According to rev-vdW-DF2, the band of the O-H stretch of hydrogen-bonded OH bonded to Hf (one mode per cell) at the reacting site before the step O-H* + O-Hf(OH)3* → (O)2Hf(OH)2* + H2O (earlier: HfCl4 binds at O-H and loses Cl as HCl, then H2O replaces the grafted group's Cl with OH, releasing HCl (three times)) on OH-terminated amorphous SiO2 (4.1 OH nm⁻²) (A_cell = 1.5 nm²) (remark: such values missed their lab check in r2SCAN+rVV10; one small patch, and a learned potential made the glass) has a harmonic frequency of 3635 cm^-1.
At the GGA-PBEsol level, the band of the symmetric C-H stretch of CH3 bonded to C (one mode per cell) at the reacting site after the step EtSH → SEt* + H* (EtSH dissociates at a bond to H) on clean W(110) surface (A_cell = 1.1 nm²) (remark: such values missed their lab check in r2SCAN+rVV10; the product may have lower forms) shows a harmonic frequency of 2944 cm^-1.
At the GGA-PBEsol level, the band of the bend of OH bonded to two Zr (the 2nd highest in wavenumber of 3 such; 3 modes per cell) at the reacting site before the step O-H* + MoO2Cl2 → O-MoO2Cl* + HCl on hydroxylated monoclinic ZrO2(001), with 7.5 bridging OH per nm² (1.1 nm² cell) (remark: such values missed their lab check in r2SCAN+rVV10) shows an intensity-weighted average harmonic wavenumber of 653 cm^-1.
At the r2SCAN+rVV10 level, the band of the bend of OH bonded to Hf (one mode per cell) at the reacting site before the step O-H* + AlEt3 → O-AlEt2* + C2H6 on hydroxylated monoclinic HfO2(-111), with 2.3 terminal OH and 2.3 bridging OH per nm² (1.3 nm² cell) (remark: such values missed their lab check in r2SCAN+rVV10) shows a harmonic frequency of 691 cm^-1.
At the rev-vdW-DF2 level, the band of the Si-Cl stretch of Cl bonded to Si (one mode per cell) at the reacting site after the step SiHCl3(g) → SiHCl2* + Cl* (at two neighbouring top atoms (bare Si and bare Si)) on otherwise H-covered Si(111) (1.2 nm² cell) (remark: the product may have lower forms) shows a harmonic frequency of 495 cm^-1.
At the GGA-PBEsol level, the band of the antisymmetric Ga-N stretch of N bonded to three Ga and Hf (the 2nd highest in wavenumber of 3 such; 2 modes per cell) at the reacting site after the step Hf(NMe2)4 → Hf(NMe2)3* + NMe2* on bare GaN(10-10) (1.0 nm² cell) (remark: the product may have lower forms) shows an intensity-weighted average harmonic wavenumber of 590 cm^-1.
According to r²SCAN, S on Si's site in 4H-SiC (P63mc) (4H polytype, charge 0, Cs symmetry, local vibrational mode: the 3rd highest of 4 found about its light atoms, mostly of atoms other than the defect's S, in a phonon gap) (remark: its lab check passed, but had no case like this) has a harmonic vibrational frequency of 704 cm^-1, a harmonic vibrational wavenumber after ³²S → ³⁴S isotopic substitution at the S atom of the defect of 702 cm^-1 and a harmonic LVM frequency ω with ¹³C instead of ¹²C at one C neighbor 1.81 Å from the defect S atom of 683 cm^-1.
According to GGA-PBEsol, the band of the symmetric C-H stretch of CH3 bonded to Si (one mode per cell) at the reacting site before the step F* + SiMe3* → SiMe3F (earlier: SiMe3F dissociates at its bond to F) on clean Mo(110) surface (A_cell = 1.1 nm²) (remark: such values missed their lab check in r2SCAN+rVV10) has a harmonic frequency of 2934 cm^-1.
At the rev-vdW-DF2 level, the band of the bend of OH bonded to two Al and Hf (the lower in wavenumber of 2 such; one mode per cell) at the reacting site after the step O-H* + O-Hf(OH)3* → (O)2Hf(OH)2* + H2O (earlier: HfCl4 binds at O-H and loses Cl as HCl, then H2O replaces the grafted group's Cl with OH, releasing HCl (three times)) on (0001)-oriented α-Al2O3 with a hydroxylated surface (15.3 bridging OH sites/nm²) (A_cell = 1.4 nm²) (remark: such values missed their lab check in r2SCAN+rVV10; the product may have lower forms) shows a harmonic frequency of 860 cm^-1.
According to RPBE at r2SCAN's lattice, a vacancy of N next to interstitial H in wurtzite AlN (P63mc) (charge -2, Cs symmetry, local vibrational mode: the highest of 3) has a harmonic vibrational frequency of 2048 cm^-1.
At the GGA-PBEsol level, the band of the O-H stretch of OH bonded to Ga (one mode per cell) at the reacting site after the step O-H* + O-AlMe2* → (O)2AlMe* + CH4 (earlier: AlMe3 monomer binds at O-H and loses Me as CH4) on OH-terminated amorphous InGaZnO4 (6.9 OH nm⁻²) (A_cell = 1.2 nm²) (remark: such values missed their lab check in r2SCAN+rVV10; one small patch, and a learned potential made the glass; another conformer than in r2SCAN+rVV10; the product may have lower forms) shows a harmonic frequency of 3711 cm^-1.
At the r2SCAN+rVV10 level, the band of the symmetric C-H stretch of CH3 bonded to three Ru (one mode per cell) at the reacting site after the step InMe3 → InMe2* + Me* on clean Ru(0001) surface (A_cell = 1.0 nm²) (remark: such values missed their lab check in r2SCAN+rVV10; the product may have lower forms) shows a harmonic frequency of 2769 cm^-1, a ν_anh (Morse estimate) of 2623 cm^-1 and a harmonic frequency ω of the deuterated analog (D for H) of 1988 cm^-1.
At the GGA-PBEsol level, the band of the torsion of NH2 bonded to Hf (2 modes per cell) at the reacting site after the step N-H* + N-Hf(NH2)3* → (N)2Hf(NH2)2* + NH3 (earlier: HfCl4 binds at N-H and loses Cl as HCl, then NH3 replaces the grafted group's Cl with NH2, releasing HCl (three times)) on NH2/NH-terminated β-Si3N4(0001) (6.0 NH2 nm⁻², 6.0 NH nm⁻²) (A_cell = 1.5 nm²) (remark: such values missed their lab check in r2SCAN+rVV10; the product may have lower forms; less sure, as it couples to atoms that were held) shows an intensity-weighted average harmonic wavenumber of 407 cm^-1.
According to r²SCAN, substitutional W on the In site paired with an O self-interstitial (W_In–O_i) in bixbyite In2O3 (charge +1, C1 symmetry, local vibrational mode: the 5th highest of 5, mostly of atoms other than the defect's O) (remark: its lab check passed, but had no case like this; may lie within the host's longitudinal optical band) has a harmonic vibrational frequency of 655 cm^-1 and a ¹⁸O-labelled mode wavenumber in the harmonic approximation (label replacing the ¹⁶O of the defect) of 651 cm^-1.